First-principles data

* (110) alpha-CuInSe<sub>2</sub> surface, 8.3 Å film: PBEsol+D3(BJ) (remark: doubtful: it includes the strain energy of another functional's geometry) surface energy 0.6 J/m2
* rock-salt SnSe (Fm-3m), (001) surface, 8.9 Å film: MS2 surface energy 0.3 J/m2
* umangite (Cu<sub>3</sub>Se<sub>2</sub>), (100)-oriented surface, 9.4 Å film: DFT-PBEsol surface energy 1.2 J/m2
* (110) chalcopyrite AgInSe<sub>2</sub> surface (No. 122), 4.4 Å film: PET-OMAD-S+D3(BJ) (machine-learned potential) surface energy 0.5 J/m2